{"formula": "Ag2Cu2O3", "sg": "I4_1/amd, #141", "xc": "r²SCAN", "magnetization M [Bohr magnetons per atom]": 0.00}
{"formula": "AuAlS2", "sg": "I-42d, #122", "xc": "r²SCAN", "average volume per atom [A^3/atom]": 20.8}
{"formula": "1:2 ordered perovskite barium magnesium niobium oxide", "xc": "DD-r2SCANH with spin-orbit coupling", "offset of the lowest direct gap above the band gap computed with DD-r²SCANH [eV]": 0.22}
{"formula": "Na7O2Br3", "sg": "I4/mmm, #139", "xc": "HSE06", "calculated lowest direct bandgap [eV]": 3.42}
{"formula": "AlSi38BC38N2", "sg": "Pm, #6", "case": "substitutional scandium impurity at the silicon site", "xc": "r2SCAN, against HSE06's band edges", "acceptor level above the VBM [eV]": 0.76, "min(E_T − E_V, E_C − E_T) for the deepest defect level [eV]": 0.76}
{"formula": "HfO2 with an O vacancy on a threefold site next to Ti (Δμ(O) = −1 eV)", "xc": "HSE06", "trap depth of the first electron [eV]": 2.48, "first-electron optical trap depth [eV]": 3.53, "effective correlation energy U [eV]": 0.724, "binding energy E_b [eV]": 0.527}
{"formula": "UCoAs2", "sg": "P4/nmm, #129", "xc": "r²SCAN", "calculated density [g/cc]": 10.23, "E_hull (compound itself excluded from the hull) [meV per atom]": -2, "cohesive energy (E_coh) [eV/atom]": 4.70, "electronic density of states at the Fermi level N(E_F) [per eV per atom]": 0.56}
{"formula": "Pb3BiTe5(0001)", "sg": "P3m1, #156", "xc": "r²SCAN", "γ_surf [J m-2]": 0.07}
{"formula": "TbPtP", "sg": "P-6m2, #187", "xc": "r²SCAN", "average volume per atom [A^3/atom]": 19.1}
{"formula": "Si: silicon with 1 O and 2 H added, and 1 Si removed, structure 8c3765", "xc": "r²SCAN", "ΔE vs. initial structure [eV]": -0.67}
{"formula": "Ti3Sn2C2", "sg": "P-3m1", "xc": "GGA-PBE", "formation energy per atom [eV/atom]": -0.63}
{"formula": "HgVO3", "sg": "P-1", "case": "(01-1) surface", "xc": "r2SCAN+rVV10", "semilocal IP [eV]": 7.78, "χ (semilocal DFT) [eV]": 5.72}
{"formula": "layer of Ga21In15N36 15 nm thick containing beryllium impurities", "xc": "VASP (HSE06 on PBE+U geometries)", "trap level above the valence band edge [eV]": 0.8785, "E_b (electron capture) [eV]": 0.101, "log₁₀ of the Shockley-Read-Hall (SRH) carrier lifetime [s]": -9.30}
{"formula": "AlB2-type plutonium diboride", "sg": "P6/mmm, #191", "xc": "GGA-PBE", "magnetization M [Bohr magnetons per atom]": 0.00}
{"formula": "double perovskite LiBa2ReO6", "xc": "r2SCAN+rVV10", "formation energy per atom [eV/atom]": -2.65}
{"formula": "BeInF3(011)", "sg": "Pnma, #62", "xc": "r2SCAN+rVV10", "γ_surf [J m-2]": 0.25}
{"formula": "Cs2Li5Pt10", "sg": "Amm2", "xc": "GGA-PBE", "calculated density [g/cc]": 11.13, "E_hull (compound itself excluded from the hull) [meV per atom]": -6, "cohesive energy (E_coh) [eV/atom]": 4.30, "electronic density of states at the Fermi level N(E_F) [per eV per atom]": 0.27}
{"formula": "YPd3Se4", "sg": "Pm-3n, #223", "xc": "r2SCAN+rVV10", "calculated density [g/cc]": 7.13, "cohesive energy (E_coh) [eV/atom]": 4.45, "electronic density of states at the Fermi level N(E_F) [per eV per atom]": 0.386}
{"formula": "Cu3Au-type TiPt3", "xc": "GGA-PBEsol", "calculated density [g/cc]": 17.73, "electronic density of states at the Fermi level N(E_F) [per eV per atom]": 0.27}
{"formula": "Zr3Si5/Si interface with 1/3 ML Al in plane 1 and a doping concentration of 2.5 × 10²⁰ cm⁻³", "xc": "GGA-PBEsol", "ideal work of separation [J m-2]": 2.67, "depth of E_F in the slab's own bands [eV]": 0.00}
{"formula": "CsBeBN2", "sg": "P1, #1", "xc": "r2SCAN+rVV10", "average volume per atom [A^3/atom]": 14.2}
{"formula": "CaZnP2O7", "sg": "P2_1, #4", "xc": "r2SCAN+rVV10", "average volume per atom [A^3/atom]": 13.2}
{"formula": "Si–NH–Si(NH) dimer functionalized with HO– (left) and –OCH3 (right) at −2% applied strain", "xc": "GGA-PBE", "strain and steric energy [eV per dimer]": 0.84, "ionization potential (IP) [eV]": 3.37}
{"formula": "SrPb(OH)4", "sg": "P2, #3", "xc": "r2SCAN+rVV10", "formation energy per atom [eV/atom]": -1.54}